Simulation summary

[r2SCAN+U] OsCrSr2O6 (space group C2/m): shear modulus of elasticity = 55 GPa, Young's modulus = 147 GPa
[DFT (r2SCAN)] Cu4MgY (space group F-43m): shear modulus of elasticity = 50 GPa, Young's modulus = 129 GPa
[DFT (PBEsol)] Pd2CoTe2 (space group C2): shear modulus of elasticity = 24 GPa, Young's modulus = 67 GPa
[DFT (r2SCAN)] MnAl4N5 (space group I-4): shear modulus of elasticity = 81 GPa, Young's modulus = 214 GPa
[DFT (r2SCAN)] Nb11MnO12 (space group I4/mmm): shear modulus of elasticity = 141 GPa, Young's modulus = 355 GPa
[DFT (r2SCAN)] Gd2S3-type Y2O3 (space group Pnma): shear modulus of elasticity = 74 GPa, Young's modulus = 193 GPa; vs expt.: Y2O3 (Ia-3): shear modulus 67 GPa; Y2O3 (cubic, Ia-3): Young's modulus 165 GPa (ceramic)
[DFT (r2SCAN)] Hf3Zn2 (space group I4/mmm): shear modulus of elasticity = 55 GPa, Young's modulus = 143 GPa
[DFT (r2SCAN)] Mg3Si9B36C (space group R3m): shear modulus of elasticity = 128 GPa, Young's modulus = 306 GPa
[DFT (r2SCAN)] MnSrN2 (space group P21/c): shear modulus of elasticity = 27 GPa, Young's modulus = 71 GPa
[DFT (r2SCAN)] Au4Ti (space group I4/m): shear modulus of elasticity = 44 GPa, Young's modulus = 121 GPa
[r2SCAN+rVV10] Zr2Sc6S9 (space group P-31m): shear modulus of elasticity = 62 GPa, Young's modulus = 156 GPa
[DFT (r2SCAN)] MoPaO4 (space group I41md): shear modulus of elasticity = 57 GPa, Young's modulus = 154 GPa
[DFT (r2SCAN)] Ti3Ir8Ga (space group P4/mmm): shear modulus of elasticity = 155.6 GPa, Young's modulus = 397 GPa
[DFT (r2SCAN)] Pd2NiCa5N2 (space group P4/mmm): shear modulus of elasticity = 37 GPa, Young's modulus = 94 GPa
[DFT (r2SCAN)] CoRu3As8 (space group P2/m): shear modulus of elasticity = 112 GPa, Young's modulus = 269 GPa
[r2SCAN+rVV10] rock-salt MgSe (space group Fm-3m): shear modulus of elasticity = 48 GPa, Young's modulus = 116 GPa
[DFT (r2SCAN)] La5RuTl2 (space group Pbam): shear modulus of elasticity = 15 GPa, Young's modulus = 40 GPa
[DFT (PBEsol)] Zr3O (space group Cmc21): shear modulus of elasticity = 68 GPa, Young's modulus = 175 GPa
[r2SCAN+rVV10] CuSO4·5H2O (space group P-1): shear modulus of elasticity = 16 GPa, Young's modulus = 42 GPa
[DFT (r2SCAN)] AcCo2Si2 (space group I4/mmm): shear modulus of elasticity = 60 GPa, Young's modulus = 148 GPa
[DFT (r2SCAN)] Mn2W3C (space group P4132): shear modulus of elasticity = 117 GPa, Young's modulus = 301 GPa
[DFT (r2SCAN)] alpha-tellurium dioxide (space group P41212): shear modulus of elasticity = 20 GPa, Young's modulus = 52 GPa; vs expt.: shear modulus 20.4 GPa (paratellurite, 298 K, isotropic average), Young's modulus 45 GPa
[DFT (r2SCAN)] Al5Be20Ni2Mn3 (space group Cmc21): shear modulus of elasticity = 147.9 GPa, Young's modulus = 323 GPa
[r2SCAN+rVV10] thallium gallium diselenide (TlGaSe2) (space group I-4m2): shear modulus of elasticity = 20 GPa, Young's modulus = 53 GPa
[DFT (r2SCAN)] FeMnBi2O6 (space group P1): shear modulus of elasticity = 47 GPa, Young's modulus = 124 GPa
[r2SCAN+U] FeMoO4 (space group P2/c): shear modulus of elasticity = 43 GPa, Young's modulus = 118 GPa
[DFT (r2SCAN)] YFeOs (space group Imma): shear modulus of elasticity = 66 GPa, Young's modulus = 173 GPa
[DFT (r2SCAN)] Mn2CuGa (space group P4/mmm): shear modulus of elasticity = 51 GPa, Young's modulus = 129 GPa
[DFT (r2SCAN)] Rh40Be19Si21 (space group I4/m): shear modulus of elasticity = 103 GPa, Young's modulus = 273 GPa
[r2SCAN+rVV10] SnIn2CdSb4 (space group Pmn21): shear modulus of elasticity = 21 GPa, Young's modulus = 54 GPa
[DFT (r2SCAN)] WTiC2 (space group R-3m): shear modulus of elasticity = 229.5 GPa, Young's modulus = 557 GPa
[r2SCAN+U] WRuLi2O6 (space group R3): shear modulus of elasticity = 101 GPa, Young's modulus = 250 GPa